Relaxed structures from a DFT study of Al substituting for Si at the coincidence interface of tetragonal WSi2(110) with N-terminated TiN(111)

They can include metastable forms and reference structures, such as a clean host or a free molecule. Learned potentials proposed many of the starting structures, and made any amorphous part.

A periodic cell (AlN36Si51Ti27W26), relaxed in r2SCAN with the first 30 atoms held:
141
Lattice="9.0291 0 0 4.4596 7.8509 0 0.211 0.8546 23.8092" pbc="T T T"
Ti 1.488 0.871 19.346
Ti 7.527 0.857 19.289
Ti 6.018 3.502 19.304
Ti 9.008 3.496 19.255
Ti 4.458 6.132 19.273
Ti 7.488 6.1 19.286
Ti 10.525 6.139 19.298
Ti 4.536 0.872 19.383
Ti 3.003 3.52 19.427
N 1.38 2.684 20.333
N 7.472 7.735 20.333
N 4.603 2.68 20.39
N 3.004 5.223 20.354
N 8.992 5.24 20.44
N 4.514 7.879 20.362
N 10.48 7.886 20.368
N 7.53 2.649 20.507
N 6.009 5.255 20.503
W 7.517 4.397 21.996
Si 5.136 3.008 22.128
Si 9.947 2.996 22.067
Si 9.708 5.662 22.109
Si 7.502 7.181 22.072
Si 7.518 1.8 22.158
Si 5.261 5.669 22.156
W 2.986 4.462 22.406
W 5.163 8.274 22.364
W 9.798 8.267 22.392
Si 12.005 7.001 22.517
Si 2.984 1.752 22.559
Si 8.384 4.162 0.611
W 8.422 1.567 0.733
Si 1.633 2.892 0.748
Si 6.187 2.883 0.675
W 6.146 5.477 0.733
Si 8.405 6.772 0.744
Si 1.651 0.244 0.821
Si 6.177 0.266 0.753
W 3.931 1.571 0.805
Si 3.906 4.17 0.758
W 10.646 5.481 0.811
Si 3.892 6.804 0.792
Si 2.809 0.916 3.034
Si 7.323 0.92 3.001
Si 5.042 2.216 3.036
Si 9.541 2.214 3.011
W 2.776 3.518 3.032
W 7.29 3.524 3.005
Si 5.039 4.837 2.998
Si 9.537 4.83 3.022
Si 7.264 6.127 3.005
Si 11.767 6.129 3.027
W 5.004 7.447 3.034
W 9.517 7.455 3.031
Si 6.18 0.247 5.284
Si 1.668 0.251 5.3
W 3.918 1.565 5.299
W 8.434 1.564 5.281
Si 1.657 2.871 5.305
Si 6.179 2.874 5.277
Si 3.886 4.169 5.289
Si 8.41 4.17 5.29
W 6.154 5.482 5.273
W 10.664 5.48 5.286
Si 3.889 6.797 5.31
Si 8.41 6.801 5.284
W 7.312 3.503 7.534
Si 5.021 4.821 7.524
Si 7.281 6.17 7.52
W 9.527 7.438 7.545
W 4.984 7.454 7.524
Si 2.797 0.906 7.639
Si 7.309 0.905 7.561
Si 5.044 2.205 7.578
Si 9.568 2.199 7.598
W 2.765 3.518 7.582
Si 9.551 4.827 7.598
Si 11.776 6.127 7.584
W 6.134 5.45 9.63
W 3.988 1.555 9.848
W 8.399 1.577 9.816
Si 6.189 2.865 9.816
Si 3.918 4.186 9.821
Si 8.329 4.262 9.81
Si 3.924 6.827 9.801
Si 8.372 6.803 9.825
Si 10.65 8.083 9.82
Si 1.712 2.75 9.947
W 10.638 5.504 9.886
Al 6.142 8.036 10.072
Si 5.324 4.96 11.776
W 9.332 3.501 11.995
W 3.036 3.62 12.104
Si 8.143 1.157 12.159
Si 4.358 0.897 12.255
Si 10.446 6.115 12.25
N 10.28 7.792 12.976
N 4.485 2.451 13.237
N 7.644 2.549 13.195
N 9.125 5.253 13.174
N 11.854 5.398 13.225
N 1.543 2.603 13.291
N 5.983 5.242 13.318
N 7.576 7.941 13.279
N 4.369 7.962 13.296
Ti 7.54 4.334 14.239
Ti 6.021 7.075 14.261
Ti 2.946 1.783 14.448
Ti 6.03 1.809 14.445
Ti 4.439 4.338 14.361
Ti 9.124 1.791 14.535
Ti 10.545 4.356 14.522
Ti 8.931 6.957 14.479
Ti 12.059 6.964 14.452
N 4.532 0.878 15.639
N 7.514 0.887 15.623
N 6.015 3.503 15.574
N 8.989 3.538 15.643
N 4.474 6.132 15.58
N 7.468 6.107 15.57
N 1.537 0.845 15.656
N 3.037 3.513 15.672
N 10.503 6.139 15.663
Ti 7.518 2.629 16.839
Ti 6.013 5.249 16.761
Ti 8.976 5.25 16.819
Ti 7.481 7.874 16.849
Ti 1.533 2.625 16.873
Ti 4.502 2.622 16.864
Ti 2.966 5.251 16.87
Ti 4.454 7.887 16.859
Ti 10.511 7.862 16.877
N 7.481 4.38 18.05
N 5.986 6.971 18.034
N 3.021 1.759 18.105
N 6.023 1.767 18.067
N 9.027 1.763 18.064
N 4.508 4.371 18.058
N 10.514 4.378 18.066
N 8.985 6.984 18.056
N 12.006 6.989 18.097

A slab (AlN36Si51Ti27W26), relaxed in r2SCAN with the first 30 atoms held:
141
Lattice="9.0291 0 0 4.4596 7.8509 0 0 0 35.81" pbc="T T F"
Ti 9.008 3.496 12.332
Ti 1.488 0.871 12.423
Ti 7.527 0.857 12.367
Ti 6.018 3.502 12.382
Ti 4.458 6.132 12.35
Ti 7.488 6.1 12.364
Ti 10.525 6.139 12.375
Ti 4.536 0.872 12.461
Ti 3.003 3.52 12.505
N 0.054 0.028 13.44
N 6.02 0.035 13.446
N 10.409 2.684 13.41
N 3.004 5.223 13.431
N 7.472 7.735 13.411
N 4.603 2.68 13.467
N 8.992 5.24 13.517
N 7.53 2.649 13.585
N 6.009 5.255 13.58
Si 9.947 2.996 15.145
W 7.517 4.397 15.073
Si 7.518 1.8 15.235
Si 5.136 3.008 15.206
Si 5.261 5.669 15.233
Si 9.708 5.662 15.187
Si 7.502 7.181 15.15
W 0.703 0.423 15.442
W 5.338 0.416 15.47
W 2.986 4.462 15.484
Si 2.984 1.752 15.637
Si 12.005 7.001 15.594
Al 10.506 6.119 5.567
N 9.097 5.298 6.407
N 11.921 5.302 6.41
N 10.494 7.753 6.409
N 0.006 0.008 6.531
N 3.034 0.006 6.526
N 1.501 2.641 6.527
N 4.513 2.631 6.467
N 7.514 2.631 6.462
N 5.995 5.24 6.462
Ti 6.013 1.751 7.218
Ti 4.488 4.37 7.219
Ti 7.507 4.375 7.201
Ti 3.01 1.755 7.286
Ti 9.018 1.759 7.278
Ti 5.98 6.979 7.278
Ti 10.52 4.253 7.476
Ti 12.103 7.048 7.488
Ti 8.891 7.054 7.476
N 4.529 0.887 8.734
N 7.521 0.886 8.724
N 3.006 3.506 8.735
N 6.006 3.501 8.708
N 9.017 3.509 8.732
N 4.482 6.107 8.726
N 7.5 6.111 8.73
N 1.526 0.891 8.779
N 10.506 6.118 8.819
Ti 3.005 0.024 9.948
Ti 1.509 2.603 9.949
Ti 4.504 2.624 9.911
Ti 7.522 2.627 9.88
Ti 5.998 5.249 9.88
Ti 9.015 5.254 9.937
Ti 0.029 0.026 9.952
Ti 6.042 0.005 9.964
Ti 12.01 5.253 9.966
N 6.021 1.769 11.134
N 9.021 1.763 11.129
N 4.507 4.364 11.133
N 7.494 4.368 11.12
N 10.517 4.369 11.137
N 5.986 6.978 11.128
N 8.99 6.99 11.139
N 3.02 1.762 11.164
N 12.006 6.994 11.168
Si 8.595 5.017 17.495
Si 6.387 1.119 17.641
W 8.631 2.42 17.619
Si 6.397 3.737 17.558
Si 10.872 3.747 17.636
Si 4.116 5.023 17.645
W 6.355 6.331 17.62
Si 8.616 7.625 17.633
Si 1.862 1.097 17.708
W 4.141 2.424 17.693
W 10.857 6.336 17.701
Si 13.13 7.657 17.68
W 0.751 0.45 19.924
W 5.265 0.457 19.924
Si 3.018 1.77 19.917
Si 7.529 1.773 19.885
Si 5.254 3.07 19.919
Si 9.748 3.068 19.897
W 2.984 4.372 19.921
W 7.5 4.378 19.897
Si 5.249 5.691 19.884
Si 9.744 5.685 19.908
Si 7.473 6.981 19.892
Si 11.973 6.982 19.915
Si 1.872 1.101 22.176
Si 6.387 1.101 22.18
W 4.13 2.419 22.187
W 8.64 2.415 22.179
Si 6.391 3.729 22.162
Si 10.897 3.728 22.178
Si 4.099 5.026 22.169
Si 8.615 5.026 22.179
W 6.359 6.338 22.17
W 10.87 6.335 22.189
Si 13.118 7.648 22.186
Si 8.617 7.654 22.174
W 0.743 0.444 24.424
W 5.266 0.461 24.449
Si 2.998 1.745 24.447
Si 5.241 3.064 24.448
Si 9.747 3.055 24.443
W 7.509 4.375 24.443
Si 5.245 5.684 24.428
Si 7.49 7.001 24.426
Si 7.516 1.755 24.482
W 2.985 4.367 24.459
Si 9.773 5.694 24.497
Si 11.976 6.994 24.479
Si 10.917 3.507 26.65
W 6.324 6.369 26.593
Si 1.842 1.025 26.737
W 4.134 2.402 26.705
W 8.654 2.423 26.672
Si 6.384 3.669 26.703
Si 4.105 5.19 26.681
Si 8.512 5.19 26.652
Si 6.386 1.006 26.833
W 10.829 6.272 26.77
Si 8.63 7.697 26.785
Si 13.132 7.719 26.777
W 9.841 4.511 28.545
W 3.339 3.999 28.635
Si 5.741 5.115 28.684
Si 7.604 3.265 28.856
Si 5.343 2.639 29.099

A slab (AlN36Si51Ti27W26), relaxed in r2SCAN with the first 30 atoms held:
141
Lattice="9.0291 0 0 4.4596 7.8509 0 0 0 35.81" pbc="T T F"
Ti 9.008 3.496 12.332
Ti 1.488 0.871 12.423
Ti 7.527 0.857 12.367
Ti 6.018 3.502 12.382
Ti 4.458 6.132 12.35
Ti 7.488 6.1 12.364
Ti 10.525 6.139 12.375
Ti 4.536 0.872 12.461
Ti 3.003 3.52 12.505
N 0.054 0.028 13.44
N 6.02 0.035 13.446
N 10.409 2.684 13.41
N 3.004 5.223 13.431
N 7.472 7.735 13.411
N 4.603 2.68 13.467
N 8.992 5.24 13.517
N 7.53 2.649 13.585
N 6.009 5.255 13.58
Si 9.947 2.996 15.145
W 7.517 4.397 15.073
Si 7.518 1.8 15.235
Si 5.136 3.008 15.206
Si 5.261 5.669 15.233
Si 9.708 5.662 15.187
Si 7.502 7.181 15.15
W 0.703 0.423 15.442
W 5.338 0.416 15.47
W 2.986 4.462 15.484
Si 2.984 1.752 15.637
Si 12.005 7.001 15.594
N 0.004 0.006 6.504
N 3.014 0.007 6.503
N 6.023 0.007 6.506
N 1.492 2.623 6.503
N 4.501 2.624 6.509
N 7.509 2.622 6.502
N 2.978 5.239 6.507
N 5.985 5.24 6.502
N 8.997 5.24 6.499
Ti 6.003 1.746 7.249
Ti 9.016 1.747 7.241
Ti 4.48 4.364 7.25
Ti 7.491 4.364 7.228
Ti 10.502 4.364 7.243
Ti 5.968 6.983 7.241
Ti 8.979 6.983 7.241
Ti 11.988 6.981 7.25
Ti 2.996 1.747 7.251
N 1.523 0.889 8.785
N 4.514 0.888 8.792
N 7.529 0.887 8.778
N 2.999 3.492 8.793
N 6.004 3.5 8.792
N 9.022 3.5 8.787
N 4.487 6.113 8.779
N 7.495 6.121 8.787
N 10.5 6.115 8.782
Ti 0.012 0.014 9.907
Ti 3.028 0.015 9.899
Ti 6.038 0.016 9.918
Ti 1.509 2.629 9.9
Ti 4.508 2.627 9.926
Ti 7.519 2.622 9.881
Ti 2.988 5.245 9.919
Ti 5.99 5.25 9.88
Ti 9.018 5.254 9.875
N 6.025 1.76 11.137
N 9.026 1.759 11.118
N 4.503 4.373 11.138
N 7.501 4.371 11.124
N 10.514 4.376 11.126
N 5.984 6.985 11.118
N 8.995 6.986 11.127
N 3.016 1.759 11.155
N 12.002 6.991 11.154
Si 8.593 5.017 17.497
Si 6.386 1.12 17.642
W 8.629 2.421 17.615
Si 6.395 3.738 17.562
Si 10.869 3.747 17.636
Si 4.115 5.024 17.646
W 6.354 6.332 17.616
Si 8.614 7.625 17.632
Si 1.859 1.098 17.709
W 4.14 2.425 17.689
W 10.854 6.336 17.698
Si 13.128 7.657 17.68
W 0.747 0.453 19.919
W 5.262 0.458 19.92
Si 3.014 1.769 19.917
Si 7.526 1.775 19.886
Si 5.252 3.072 19.921
Si 9.744 3.069 19.899
W 2.981 4.372 19.916
W 7.497 4.378 19.893
Si 5.245 5.692 19.886
Si 9.741 5.686 19.909
Si 7.47 6.983 19.893
Si 11.972 6.984 19.916
Si 1.867 1.103 22.175
Si 6.388 1.105 22.176
W 4.125 2.425 22.178
W 8.632 2.417 22.178
Si 6.385 3.732 22.171
Si 10.889 3.727 22.176
Si 4.096 5.029 22.17
Si 8.61 5.029 22.179
W 6.353 6.339 22.16
W 10.87 6.332 22.181
Si 8.614 7.655 22.185
Si 13.112 7.652 22.192
W 5.256 0.44 24.406
W 0.741 0.451 24.421
Si 2.995 1.746 24.439
Si 9.746 3.064 24.437
W 2.973 4.378 24.447
W 7.504 4.383 24.447
Si 5.236 5.691 24.426
Si 7.48 7.005 24.419
Si 7.497 1.755 24.527
Si 5.246 3.043 24.456
Si 9.757 5.691 24.495
Si 11.967 7.011 24.494
W 6.32 6.376 26.6
Si 1.851 1.046 26.738
W 4.119 2.417 26.663
W 8.69 2.443 26.681
Si 10.95 3.549 26.678
Si 6.375 3.667 26.68
Si 4.118 5.087 26.662
Si 8.528 5.209 26.694
Si 8.637 7.727 26.696
Si 13.14 7.718 26.749
W 10.862 6.26 26.793
Al 6.421 1.044 27.115
W 9.696 4.37 28.62
W 3.238 4.155 28.745
Si 5.613 5.193 28.652
Si 7.539 3.086 28.853
Si 5.246 2.691 29.007
Si 11.159 6.28 29.303

A slab (AlN36Si51Ti27W26), relaxed in r2SCAN with the first 30 atoms held:
141
Lattice="9.0291 0 0 4.4596 7.8509 0 0 0 35.81" pbc="T T F"
Ti 9.008 3.496 12.332
Ti 1.488 0.871 12.423
Ti 7.527 0.857 12.367
Ti 6.018 3.502 12.382
Ti 4.458 6.132 12.35
Ti 7.488 6.1 12.364
Ti 10.525 6.139 12.375
Ti 4.536 0.872 12.461
Ti 3.003 3.52 12.505
N 0.054 0.028 13.44
N 6.02 0.035 13.446
N 10.409 2.684 13.41
N 3.004 5.223 13.431
N 7.472 7.735 13.411
N 4.603 2.68 13.467
N 8.992 5.24 13.517
N 7.53 2.649 13.585
N 6.009 5.255 13.58
Si 9.947 2.996 15.145
W 7.517 4.397 15.073
Si 7.518 1.8 15.235
Si 5.136 3.008 15.206
Si 5.261 5.669 15.233
Si 9.708 5.662 15.187
Si 7.502 7.181 15.15
W 0.703 0.423 15.442
W 5.338 0.416 15.47
W 2.986 4.462 15.484
Si 2.984 1.752 15.637
Si 12.005 7.001 15.594
N 0.007 0.006 6.504
N 3.018 0.007 6.503
N 6.027 0.007 6.507
N 1.495 2.623 6.504
N 4.504 2.624 6.509
N 7.512 2.622 6.502
N 2.981 5.239 6.507
N 5.988 5.24 6.502
N 9 5.241 6.5
Ti 6.007 1.746 7.249
Ti 9.02 1.747 7.241
Ti 4.484 4.364 7.25
Ti 7.495 4.364 7.228
Ti 10.506 4.364 7.243
Ti 5.972 6.983 7.241
Ti 8.982 6.983 7.242
Ti 11.992 6.981 7.25
Ti 3 1.747 7.251
N 1.524 0.889 8.785
N 4.515 0.888 8.792
N 7.53 0.887 8.778
N 3 3.493 8.793
N 6.005 3.5 8.792
N 9.023 3.5 8.787
N 4.488 6.113 8.779
N 7.496 6.121 8.787
N 10.501 6.115 8.782
Ti 0.013 0.014 9.908
Ti 3.029 0.015 9.899
Ti 6.039 0.016 9.918
Ti 1.51 2.629 9.9
Ti 4.509 2.627 9.926
Ti 7.52 2.622 9.881
Ti 2.989 5.245 9.92
Ti 5.991 5.25 9.88
Ti 9.018 5.254 9.875
N 6.025 1.76 11.137
N 9.027 1.759 11.118
N 4.503 4.373 11.138
N 7.501 4.371 11.124
N 10.514 4.376 11.126
N 5.984 6.986 11.118
N 8.996 6.986 11.127
N 3.016 1.759 11.155
N 12.002 6.991 11.154
Si 8.593 5.019 17.495
Si 6.385 1.121 17.641
W 8.629 2.422 17.616
Si 6.395 3.74 17.563
Si 10.87 3.749 17.636
Si 4.115 5.026 17.645
W 6.354 6.333 17.618
Si 8.614 7.627 17.633
Si 1.86 1.1 17.708
W 4.14 2.427 17.69
W 10.854 6.337 17.699
Si 13.128 7.658 17.68
W 0.748 0.455 19.921
W 5.262 0.46 19.921
Si 3.015 1.773 19.919
Si 7.525 1.777 19.884
Si 5.252 3.075 19.921
Si 9.745 3.072 19.894
W 2.982 4.375 19.916
W 7.497 4.381 19.896
Si 5.247 5.695 19.886
Si 9.741 5.688 19.91
Si 7.471 6.985 19.893
Si 11.971 6.986 19.915
Si 1.868 1.106 22.176
Si 6.384 1.107 22.177
W 4.128 2.428 22.185
W 8.632 2.421 22.172
Si 6.387 3.736 22.173
Si 10.889 3.731 22.168
Si 4.099 5.031 22.168
Si 8.61 5.031 22.191
W 6.356 6.342 22.166
W 10.868 6.338 22.186
Si 8.613 7.657 22.179
Si 13.115 7.656 22.183
W 0.742 0.455 24.413
W 5.267 0.456 24.433
Si 2.998 1.751 24.438
Si 9.747 3.063 24.427
W 2.974 4.377 24.446
Si 5.244 5.701 24.424
Si 7.48 7.01 24.437
Si 7.504 1.762 24.48
Si 5.26 3.065 24.473
W 7.512 4.381 24.461
Si 9.758 5.694 24.503
Si 11.978 7.003 24.478
W 8.66 2.401 26.637
Si 10.913 3.527 26.64
Si 4.148 5.027 26.614
W 6.301 6.38 26.593
Si 1.837 1.053 26.729
W 4.148 2.393 26.689
Si 8.5 5.202 26.722
Si 8.612 7.692 26.73
W 10.862 6.316 26.788
Si 13.11 7.719 26.77
Si 6.389 1.046 26.856
Si 6.379 3.783 26.852
W 9.785 4.437 28.616
W 3.265 4.018 28.682
Si 7.672 3.043 28.847
Al 4.945 6.028 28.838
Si 5.387 2.779 28.982
Si 11.369 6.279 29.344

A slab (AlN36Si51Ti27W26), relaxed in r2SCAN with the first 30 atoms held:
141
Lattice="9.0291 0 0 4.4596 7.8509 0 0 0 35.81" pbc="T T F"
Ti 9.008 3.496 12.332
Ti 1.488 0.871 12.423
Ti 7.527 0.857 12.367
Ti 6.018 3.502 12.382
Ti 4.458 6.132 12.35
Ti 7.488 6.1 12.364
Ti 10.525 6.139 12.375
Ti 4.536 0.872 12.461
Ti 3.003 3.52 12.505
N 0.054 0.028 13.44
N 6.02 0.035 13.446
N 10.409 2.684 13.41
N 3.004 5.223 13.431
N 7.472 7.735 13.411
N 4.603 2.68 13.467
N 8.992 5.24 13.517
N 7.53 2.649 13.585
N 6.009 5.255 13.58
Si 9.947 2.996 15.145
W 7.517 4.397 15.073
Si 7.518 1.8 15.235
Si 5.136 3.008 15.206
Si 5.261 5.669 15.233
Si 9.708 5.662 15.187
Si 7.502 7.181 15.15
W 0.703 0.423 15.442
W 5.338 0.416 15.47
W 2.986 4.462 15.484
Si 2.984 1.752 15.637
Si 12.005 7.001 15.594
N 0.004 0.006 6.504
N 3.014 0.007 6.503
N 6.023 0.007 6.507
N 1.492 2.623 6.503
N 4.501 2.624 6.509
N 7.509 2.622 6.502
N 2.978 5.24 6.507
N 5.985 5.24 6.502
N 8.997 5.241 6.5
Ti 6.003 1.746 7.249
Ti 9.016 1.747 7.241
Ti 4.48 4.364 7.25
Ti 7.492 4.364 7.228
Ti 10.502 4.364 7.243
Ti 5.968 6.983 7.241
Ti 8.979 6.983 7.241
Ti 11.988 6.981 7.25
Ti 2.996 1.747 7.251
N 1.523 0.889 8.785
N 4.514 0.888 8.792
N 7.529 0.887 8.778
N 2.999 3.493 8.793
N 6.004 3.5 8.792
N 9.022 3.5 8.787
N 4.487 6.113 8.779
N 7.495 6.121 8.787
N 10.5 6.115 8.782
Ti 0.012 0.014 9.907
Ti 3.028 0.015 9.899
Ti 6.038 0.016 9.918
Ti 1.509 2.629 9.9
Ti 4.508 2.627 9.926
Ti 7.519 2.622 9.881
Ti 2.988 5.245 9.919
Ti 5.99 5.25 9.88
Ti 9.018 5.254 9.875
N 6.025 1.76 11.137
N 9.026 1.759 11.118
N 4.503 4.373 11.138
N 7.501 4.371 11.124
N 10.514 4.376 11.126
N 5.984 6.986 11.118
N 8.995 6.986 11.127
N 3.016 1.759 11.155
N 12.002 6.991 11.154
Si 8.593 5.019 17.496
Si 6.386 1.121 17.641
W 8.63 2.422 17.616
Si 6.396 3.74 17.564
Si 10.871 3.748 17.636
Si 4.116 5.026 17.645
W 6.354 6.333 17.617
Si 8.614 7.627 17.633
Si 1.861 1.1 17.709
W 4.14 2.426 17.689
W 10.855 6.337 17.699
Si 13.128 7.659 17.68
W 0.749 0.455 19.919
W 5.263 0.46 19.92
Si 3.016 1.773 19.92
Si 7.527 1.777 19.886
Si 5.253 3.075 19.921
Si 9.745 3.072 19.897
W 2.983 4.375 19.917
W 7.497 4.381 19.894
Si 5.247 5.694 19.887
Si 9.741 5.688 19.908
Si 7.471 6.984 19.893
Si 11.972 6.986 19.914
Si 1.869 1.106 22.176
Si 6.387 1.109 22.179
W 4.128 2.428 22.185
W 8.635 2.419 22.175
Si 6.384 3.735 22.173
Si 10.89 3.732 22.172
Si 4.1 5.032 22.172
Si 8.611 5.031 22.19
W 6.354 6.343 22.165
W 10.87 6.338 22.179
Si 8.614 7.656 22.173
Si 13.117 7.655 22.181
W 0.741 0.457 24.413
W 5.269 0.45 24.424
Si 3.002 1.752 24.436
Si 9.75 3.061 24.439
W 7.52 4.39 24.435
Si 5.251 5.689 24.446
Si 7.48 7.011 24.428
Si 7.506 1.778 24.493
Si 5.248 3.071 24.499
W 2.969 4.385 24.451
Si 9.756 5.696 24.487
Si 11.983 7.009 24.461
W 6.306 6.409 26.627
Si 1.85 1.057 26.707
W 4.118 2.367 26.682
W 8.697 2.378 26.706
Si 10.944 3.561 26.668
Si 4.102 5.083 26.653
Si 8.528 5.213 26.691
Si 8.616 7.704 26.729
Si 6.382 1.049 26.777
Al 6.403 3.713 26.843
W 10.853 6.345 26.769
Si 13.125 7.708 26.763
W 9.62 4.286 28.607
W 3.225 4.125 28.719
Si 5.456 5.355 28.684
Si 5.311 2.784 29.028
Si 7.637 2.818 28.983
Si 11.07 6.222 29.268

A slab (AlN36Si51Ti27W26), relaxed in r2SCAN with the first 30 atoms held:
141
Lattice="9.0291 0 0 4.4596 7.8509 0 0 0 35.81" pbc="T T F"
Ti 9.008 3.496 12.332
Ti 1.488 0.871 12.423
Ti 7.527 0.857 12.367
Ti 6.018 3.502 12.382
Ti 4.458 6.132 12.35
Ti 7.488 6.1 12.364
Ti 10.525 6.139 12.375
Ti 4.536 0.872 12.461
Ti 3.003 3.52 12.505
N 0.054 0.028 13.44
N 6.02 0.035 13.446
N 10.409 2.684 13.41
N 3.004 5.223 13.431
N 7.472 7.735 13.411
N 4.603 2.68 13.467
N 8.992 5.24 13.517
N 7.53 2.649 13.585
N 6.009 5.255 13.58
Si 9.947 2.996 15.145
W 7.517 4.397 15.073
Si 7.518 1.8 15.235
Si 5.136 3.008 15.206
Si 5.261 5.669 15.233
Si 9.708 5.662 15.187
Si 7.502 7.181 15.15
W 0.703 0.423 15.442
W 5.338 0.416 15.47
W 2.986 4.462 15.484
Si 2.984 1.752 15.637
Si 12.005 7.001 15.594
N 0.004 0.006 6.504
N 3.014 0.007 6.503
N 6.023 0.007 6.506
N 1.492 2.623 6.503
N 4.501 2.623 6.509
N 7.509 2.622 6.502
N 2.978 5.239 6.507
N 5.985 5.24 6.502
N 8.997 5.24 6.499
Ti 6.003 1.746 7.249
Ti 9.016 1.747 7.241
Ti 4.48 4.364 7.25
Ti 7.491 4.364 7.228
Ti 10.502 4.364 7.243
Ti 5.968 6.983 7.241
Ti 8.979 6.983 7.241
Ti 11.988 6.981 7.25
Ti 2.996 1.747 7.25
N 1.523 0.889 8.785
N 4.513 0.888 8.792
N 7.529 0.887 8.778
N 2.999 3.492 8.793
N 6.003 3.5 8.792
N 9.022 3.5 8.787
N 4.487 6.113 8.779
N 7.495 6.121 8.787
N 10.5 6.115 8.782
Ti 0.012 0.014 9.907
Ti 3.028 0.015 9.899
Ti 6.038 0.016 9.918
Ti 1.509 2.629 9.9
Ti 4.508 2.627 9.926
Ti 7.519 2.622 9.881
Ti 2.988 5.245 9.919
Ti 5.99 5.25 9.88
Ti 9.018 5.254 9.875
N 6.025 1.76 11.137
N 9.026 1.759 11.118
N 4.503 4.373 11.137
N 7.501 4.371 11.124
N 10.514 4.376 11.126
N 5.984 6.985 11.118
N 8.995 6.986 11.127
N 3.016 1.759 11.155
N 12.002 6.991 11.154
Si 8.592 5.019 17.495
Si 6.385 1.122 17.641
W 8.629 2.422 17.615
Si 6.395 3.74 17.564
Si 10.869 3.749 17.635
Si 4.115 5.027 17.645
W 6.354 6.334 17.617
Si 8.614 7.627 17.633
Si 1.859 1.1 17.708
W 4.14 2.427 17.689
W 10.854 6.337 17.698
Si 13.128 7.659 17.68
W 0.748 0.455 19.92
W 5.261 0.461 19.919
Si 3.014 1.773 19.919
Si 7.524 1.777 19.886
Si 5.251 3.074 19.921
Si 9.745 3.073 19.893
W 2.982 4.377 19.915
W 7.496 4.383 19.894
Si 5.248 5.696 19.886
Si 9.74 5.69 19.91
Si 7.471 6.986 19.893
Si 11.97 6.988 19.915
Si 1.869 1.108 22.182
Si 6.381 1.106 22.188
W 4.125 2.429 22.181
W 8.633 2.422 22.168
Si 6.387 3.737 22.164
Si 10.887 3.732 22.166
Si 4.098 5.034 22.164
Si 8.612 5.034 22.189
W 6.359 6.346 22.17
W 10.868 6.339 22.181
Si 8.61 7.659 22.182
Si 13.114 7.659 22.181
W 0.741 0.456 24.424
W 5.278 0.467 24.426
Si 9.748 3.068 24.424
W 2.97 4.376 24.428
Si 5.246 5.707 24.414
Si 3.006 1.744 24.455
Si 7.505 1.767 24.474
Si 5.263 3.069 24.455
W 7.511 4.383 24.451
Si 9.753 5.711 24.506
Si 7.482 7.012 24.47
Si 11.979 7.005 24.473
W 8.655 2.417 26.639
Si 10.901 3.536 26.642
Si 4.144 5.011 26.564
W 6.251 6.361 26.63
Si 1.844 1.059 26.735
W 4.143 2.466 26.686
Si 8.488 5.2 26.688
Si 6.364 1.047 26.833
Si 6.381 3.772 26.814
W 10.905 6.273 26.781
Si 13.088 7.745 26.765
Al 8.578 7.696 26.891
W 9.82 4.513 28.603
W 3.304 4.046 28.681
Si 4.746 6.078 28.711
Si 7.681 3.143 28.828
Si 5.4 2.731 28.968
Si 11.401 6.374 29.345
